Computed values

Within r2SCAN+rVV10, a sheet of TaSn3Se8 (C2/m) (1-layer) is found to have a work function φ of 5.64 eV.
Within PBEsol, the (100) facet of Ag2NiSn (P4/nmm) (thickness t = 6.2 Å) is found to have an avg. NN distance rNN of 2.638 Å, an extent of the slab's atomic coordinates along the surface normal of 4.365 Å and a shortest interatomic distance d_min of 2.509 Å.
Within HSE03, a sheet of ZrSnS2Te2 is found to have a computed band gap Eg of 0.00 eV.
Within LDA, the (001) facet of B1 ZrN (thickness t = 9.2 Å) (remark: doubtful: it includes the strain energy of another functional's geometry) is found to have a γ_surf of 1.95 J m⁻².
Within PBE, Ir3Pd2Ni3Si4 (Pm) is found to have a V/N of 13.1 Å^3/atom.
Neutral H_i in PdAu (R-3m) (simulation box of 32 atoms) was studied in r²SCAN, where its N(E) within ~0.4 eV of EF equals 0.532 states/eV per atom.
CoAgSn2 (Pmn21) was studied in PBEsol, where its cell parameter a equals 3.876 Å, its lattice parameter b equals 6.252 Å, its c equals 6.076 Å, its crystallographic density Dx equals 9.119 g/cc, its avg. NN distance rNN equals 2.594 Å and its shortest interatomic distance d_min equals 2.545 Å.
Within r²SCAN, the (010) facet of YCoC2 (Amm2) (thickness t = 6.8 Å) (remark: doubtful) is found to have a N(E) within ~0.2 eV of EF of 0.336 states/eV per atom.
Bi_Se in PdSe2 (Pa-3) (site fraction 1/16) was studied in PBE (remark: doubtful: it includes the strain energy of another functional's geometry), where its substitution energy E_sub equals -0.09 eV.
GeSb2Te4 (R3m) was studied in HSE06, where its computed minimum direct band gap equals 0.448 eV.
The (110) surface of Ta3MoCo2 (Fmm2) (6.4 Å film) was studied in MACE-MPA-0 (machine-learned potential), where its γ_surf equals 2.60 J m⁻².
HfZr2CN2 (P-3m1) was studied in PBE, where its N(E) within ~0.4 eV of EF equals 0.286 states/eV per atom.